DFT results

formula & case & theory & remark & E_int at R = 2.2 Å [eV] \\
\hline
an isolated pair of neutral Be and Cr atoms & lowest electronic state found, relative to the separate atoms & scalar-relativistic Hartree-Fock & not checked against measurements & 0.338 \\